Q: What does r²SCAN give for an O atom (bonded to 3 In and 1 Ga; 2.77 Å from the defect) at an O vacancy (charge 0; the missing O was bonded to 2 Ga and 3 Zn; nearest metals Zn at 1.7 Å, Ga at 1.7 Å, Ga at 2.3 Å, Zn at 2.4 Å and Zn at 2.5 Å) in amorphous InGaZnO4 of low density (5.53 g/cm³) (remark: such values missed their lab check; a learned potential made the glass)?
A: The ¹⁷O C_Q is -2.57 MHz and the asymmetry parameter of the nuclear quadrupole interaction is 0.68.